DFT results

* m-hafnium dioxide, calcium substituting for hafnium, charge -1, spin 1/2, about C1 symmetry, nucleus: Ca with 7 O at 2.20 to 2.41 Å, part of the defect, 2.28 Å from the atom with the most spin: PBEsol on HSE06 geometries (remark: this charge is never the stable one; the isotropic part lacks core polarization) ⁴³Ca Fermi contact coupling 1.74 MHz, anisotropic ⁴³Ca hyperfine constant b (A∥ = a + 2b) -0.21 MHz
* a free-standing (101) film of 6 cation layers cut from tetragonal (P42/nmc) ZrO2, indexed on a 3.6 × 3.6 × 5.2 Å cell, bare, doped with 2 Lu for Zr and 1 O vacancy per 45 Å² cell, dopants in the second cation layer: r2SCAN on r2SCAN+rVV10 geometries (remark: not checked against measurements) ΔE_sol for host + bixbyite Lu2O3 → Lu-doped host + monoclinic ZrO2 -0.441 eV per Lu, ΔE_vac(doped) − ΔE_vac(undoped) with ΔE_vac taken as dopant-side face minus far face -0.96 eV
* clean (110) surface of tantalum, C atom (bonded to O and 2 C, and to Ta of the surface) of intact adsorbed acetylacetone (enol), adsorbed at a surface density of 0.81 × 10¹⁴ per cm²: RPBE ΔSCF on r2SCAN+rVV10 geometries (remark: not checked against measurements) core-level C 1s binding-energy shift (relative to C bonded to O and 2 C in gaseous Hacac, 1.31, 1.38 and 1.49 Å from its heavy neighbours, after adding the adsorbate-free surface's work function) -2.45 eV
* amorphous In-Zn oxide (In:Zn = 5:1), O atom (bonded to 4 In; to 3 In without the defect; 2.71 Å from the defect) at an O vacancy holding one H (charge +1; as H on metal; the missing O was bonded to 4 In; nearest metals In at 2.0 Å, In at 2.4 Å, In at 2.4 Å, In at 2.9 Å and In at 3.4 Å): r²SCAN (remark: not checked against measurements; a learned potential made the glass; without the cell's charged background, about 0.2 eV higher per unit of positive charge; with the core hole its sign may differ) initial-state contribution to the O 1s binding energy shift from the average over O atoms in the defect-free film 0.08 eV, initial-state ΔBE(O 1s) vs. the same atom without the defect 0.28 eV
* non-crystalline In-Zn oxide of metal composition In:Zn = 2:1, O atom (bonded to 1 In and 2 Zn at 1.88 to 2.05 Å), defect-free, melt-quenched sample 8: r²SCAN (remark: such values missed their lab check; a learned potential made the glass) C_Q(¹⁷O) 4.70 MHz, η (EFG) 0.79
* ceria (cerium(IV) oxide), iridium substituting for cerium, dopant-favourable growth limit, (Δμ_Ir, Δμ_Ce) = (-0.66, -8.97) eV with respect to the elements: r2SCAN with HSE06 band edges (remark: not checked against measurements) E_f(q = +6, EF = E_VBM) -4.06 eV, E_f(q = +4, EF = E_VBM) -2.61 eV, E_f(q = +3, EF = E_VBM) -1.52 eV, E_f(q = +2, EF = E_VBM) -0.39 eV, E_f(q = +1, EF = E_VBM) 0.77 eV, E_f(q = 0, EF = E_VBM) 3.01 eV
* monoclinic gallia, complex of magnesium substituting for gallium and silicon substituting for gallium, most favourable atomic arrangement for each defect charge: DD-r2SCAN (remark: the supercell may bias an open shell's anisotropy; not checked against measurements) ∂E^f/∂ε_biax, (001) plane, tensile ε > 0, q = +1, EF = VBM 5 meV/%, formation energy change per unit tensile strain under [100] uniaxial stress, q = +1, EF at the valence band maximum -8 meV/%
* a-In–Ga–Zn–O with cation ratio In:Ga:Zn = 5:1:6, In atom (bonded to 5 O; 3.60 Å from the defect) at interstitial H (charge -1; as a hydroxyl; nearest metals Zn at 2.5 Å, Zn at 2.6 Å, Ga at 2.6 Å, Zn at 2.7 Å and Zn at 3.0 Å): r²SCAN (remark: such values missed their lab check, which had only other elements; a learned potential made the glass; it may ionize in a larger cell; metals trap two of the electrons, and in HSE06 such forms are almost never as stable as charge +1; includes a lasting rearrangement of the glass) C_Q(¹¹⁵In) 339 MHz, η (EFG) 0.89
* monoclinic ZrO2 (space group P21/c), C on O's site next to Y on Zr's site, charge +3, at a 3-fold site of O, C1 symmetry: HSE06 at r2SCAN's lattice ⟨d(C–O)⟩ over 2 O neighbors of the defect C 1.303 Å
* HZO (space group Pc), complex of aluminum substituting for zirconium and titanium substituting for hafnium, polar orthorhombic phase, Hf and Zr in alternate (001) planes, charge 0, spin 1/2, about C1 symmetry, nucleus: O with 1 Al at 1.98 Å, 1 Zr at 2.03 Å and 1 Hf at 2.14 Å, 2.47 Å from the atom with the most spin: HSE06 (remark: a lower, rearranged state exists) PAW-sphere p spin population of the atom 0.078 electrons
* LuAl3 (space group Pm-3m), additional atom of chlorine, kick-out configuration on an Al site: PBEsol + defect scattering theory (remark: not checked against measurements; a host atom left its site as it relaxed) Δρ0/c in the dilute limit 31.2 μΩ cm per at.%
* a shorted capacitor of polar (Pca21) Hf0.5Zr0.5O2 (001) between Ir(111) electrodes, 8 cation planes thick, ordered alloy, fcc Ir strained to fit the film, abrupt single-domain model, polarization counted from cubic fluorite: PBEsol with a finer k-mesh on r2SCAN+rVV10 geometries (remark: the same calculation in HSE06 missed its lab check; the electrode is strained by up to 6.7%) hole barrier Φh at the interface with positive bound polarization charge 1.24 eV
* non-crystalline In-Ga oxide of metal composition In:Ga = 1:1, In atom (bonded to 5 O at 2.05 to 2.17 Å), defect-free, melt-quenched sample 5: HSE06 on r2SCAN geometries (remark: such values missed their lab check, which had only other elements; a learned potential made the glass; the sign means little, as η is near 1) C_Q(¹¹⁵In) 101 MHz
* palladium (111) surface, bare before adsorption, with 7.6 × 10¹⁴ Cl atoms/cm² adsorbed, reaction HCl(g) → Cl(surface) + 1/2 H2(g), simulation cell with a 0.79 nm² cross-section parallel to the surface: r2SCAN+rVV10 (remark: this method missed its lab check; its electronic state is in doubt; r2SCAN+rVV10's magnetism here may be an artefact) mean energy of reaction for building up this coverage from zero -0.74 eV
* perovskite BaZrO3 with 1 Al and 1 Nb both substituting for Zr per 8 formula units, lowest arrangement found, stress-free, space group Pm-3m: HSE06 on r2SCAN+rVV10 geometries (remark: not checked against measurements) calculated energy gap 4.0 eV
* clean (110) surface of tungsten, O atom (in C5H7CuO2; bonded to C and Cu, and to W of the surface) of the adsorbed product of the step Cu(acac)2 → Cu(acac)* + acac*, adsorbed at a surface density of 0.88 × 10¹⁴ per cm²: r2SCAN+rVV10 (remark: the product may have lower forms) O–C bond length 1.44 Å, O–Cu bond length 2.00 Å, d(O–W_surf) 2.01 Å, height relative to the topmost heavy atom of the surface before adsorption 2.0 Å
* *Pt(CH2CHCH2)2 → *Pt(CH2CHCH2)(CH2CCH2) + *H over Pt(111): harmonic transition-state theory on optB88-vdW//rev-vdW-DF2 (remark: the same calculation in rev-vdW-DF2 missed its lab check on barriers) 200 °C forward rate constant, log10(k/s⁻¹) 6.0, 300 °C forward rate constant, log10(k/s⁻¹) 7.3, 400 °C forward rate constant, log10(k/s⁻¹) 8.3, log10 kb (s⁻¹ per site, unit coverages) at 300 °C 6.6, log10 of the reactive sticking coefficient at 300 °C 0.0
* bixbyite In2O3 (space group Ia-3), Hf on In's site next to interstitial F, charge +1, spin 1/2, on the In site with 6 O at a mean 2.19 Å, about C1 symmetry, nucleus: In with 6 O at 2.11 to 2.24 Å, 4.61 Å from the atom with the most spin: DD-PBE0 on HSE06 geometries (remark: a lower, rearranged state exists) e²Qq/h of ¹¹⁵In 110 MHz, site spin magnetisation (Voronoi-cell integration) 0.000 electrons
* amorphous Si2N2O, reaction Si-O + CH3OH → Si-OCH3 + H-O of one molecule with one Si-O bond, at one 1.63 Å bond picked for a low transition state, with the attacked Si bonded to 3 O and 1 N, and the leaving O to 2 Si at an angle of 122° to the bond: r2SCAN+rVV10 (remark: a learned potential made the glass; the attacked bond doesn't fully break) zero-point energy (ZPE) contribution to the transition state energy, referenced to the isolated molecule and the empty glass -0.02 eV, zero-point energy correction to the reaction energy (relative to the free gas and the empty glass) 0.11 eV
* initial TS of water-driven Si–N bond breaking in Si(OH)3–NHSiH3 (silicon nitride cluster model) in aqueous solution, 1 further explicit water, in pure water, associative path; at this point: Si-O forms and 2 H transfers: ωB97M-V/SMD//B3LYP-D4 Si-N WBO (bond to leaving group) 0.43, IAO-derived charge of the silicon center 1.84 e, q_IAO(leaving N) -0.94 e, Wiberg bond index (WBI) for the incipient Si–O bond 0.36
* InGaZnO4 (amorphous, low density, 4.75 g/cm³), O atom (bonded to 1 In, 1 Ga and 2 Zn; 3.44 Å from the defect) at an O vacancy with one H 4.3 Å away (charge +1; as H on metal; the missing O was bonded to 2 In and 1 Ga; the metals nearest to the vacant site are Ga at 1.9 Å, In at 2.4 Å, In at 2.9 Å, Zn at 3.3 Å and Zn at 4.0 Å): HSE06 on r2SCAN geometries (remark: such values missed their lab check; a learned potential made the glass) C_Q(¹⁷O) -1.71 MHz
* bare Ge(100) p(2×2) surface with tilted dimers, surface Ge atom (bonded to 3 Ge, and to Ti of the adsorbate; 0.3 Å below the adsorbate-free surface's top heavy atom) beside the adsorbed product of the step Ti(NMe2)4 → Ti(NMe2)3* + NMe2*, adsorbed at a surface density of 0.78 × 10¹⁴ per cm²: r2SCAN ΔSCF on r2SCAN+rVV10 geometries (remark: its lab check passed, but had no case like this; a 3p hole stands in for the 3d one; the product may have lower forms) Ge 3d5/2 BE (vs. E_vac of the adsorbate-free surface, one-point calibration to experiment) 33.49 eV, Ge 3d5/2 binding energy shift relative to the substrate peak -0.30 eV, initial-state Ge 3d5/2 chemical shift referenced to the substrate signal -0.25 eV, final-state (screening) contribution to the Ge 3d5/2 binding energy shift from the substrate line -0.05 eV
* α-AlF3(01-12) at its fivefold site, reaction Al(CF3COO)* + F* + CF3COOH(g) → Al(CF3COO)2* + HF(g) at a top Al atom (originally bonded to 5 F), 1.92 nm² cell: ωB97M-V//r2SCAN+rVV10 (remark: not checked against measurements; a state may be metastable) ligand-uptake reaction energy 0.19 eV
* non-crystalline Ta2O5, one Ne atom, at one cell's bottleneck, in a ring of 5 Ta and 5 O atoms, centred 1.82 Å from the nearest atom of the undisturbed glass, closest contact Ne to O 2.48 Å, at the transition state: r2SCAN+rVV10 (remark: a learned potential made the glass; the top is approximate, as no saddle converged) Bader atomic charge Q(Ne) -0.04 e, max. glass-atom displacement 0.68 Å, glass-network distortion energy ΔE_dist 0.20 eV